DFT results

formula & case & theory & remark & stable charge across the gap of 4H-SiC [e] \\
\hline
Al on Si's site with added H near the interface of SiO2 on the polar faces of 4H-SiC & 3.2 Å into the 4H-SiC from interface 1, the Si face, (0001), of 4H-SiC against SiO2 & DFT-r2SCAN & one site in one model; shallow levels aren't counted & 0.00 \\